Within r²SCAN+SOC, the Mg-Ag-Cu compound MgAgCu2 (space group I-4m2, No. 119) is found to have a density of states within about 0.4 eV of the Fermi energy of 0.282 states/eV per atom.
Ga_Al (11-fold site) in Ir-Al compound IrAl3 (space group P6_3/mmc, No. 194) (Ga doping level: 16.7%) was studied in LDA, where its density of states within about 0.4 eV of the Fermi energy equals 0.248 states/eV per atom.
Hf_Zr in zirconium nickel phosphide (ZrNi4P2) (space group P4_2/mnm, No. 136) (1/4 substitution) was studied in MGGAC (remark: doubtful: the average over energy may be far from the value at the Fermi level itself, and can even change the other way), where its density of states within about 0.4 eV of the Fermi energy equals 0.681 states/eV per atom.
Within optB88-vdW, P_Pd^{0} (site 1 of 3) in magnesium palladium phosphide (MgPd3P) (space group P-1, No. 2) (cell size N_atoms = 30) is found to have a density of states within about 0.4 eV of the Fermi energy of 0.388 states/eV per atom.